Simulation summary

Q: What does PBEsol give for In3Ga3N4As2 (P3m1) (+1.5% uniaxial strain parallel to [0001])?
A: The volume is 17.0 Å³ per atom.

Q: What does PBEsol give for Sr2RuNbO6 (I4/m)?
A: The volume is 12.4 Å³ per atom.

Q: What does SevenNet-l3i5 (machine-learned potential) give for LiCu3Al4O8 (C2)?
A: The volume is 11.7 Å³ per atom.

Task: estimate the CHGNet 0.3.0 (machine-learned potential) result for PtNi3Al4 (R3).
Answer: volume 13.1 Å³ per atom